First-principles data

formula; system; theory; remark; Hf 4f7/2 relative binding energy (substrate line set to zero) [eV]
bare, unpassivated (-111) surface of the monoclinic polymorph of HfO2; "surface Hf atom (bonded to 6 O, and to O of the adsorbate; 0.9 Å below the adsorbate-free surface's top heavy atom; one of 2 alike) beside intact adsorbed CoCp(CO)2, coverage = 0.76/nm2"; PBEsol ΔSCF on r2SCAN+rVV10 geometries; "its lab check passed, but had no case like this; less sure, as electrons probably drifted into a level that the hole pulls down; less sure for a transition metal in a compound"; 0.03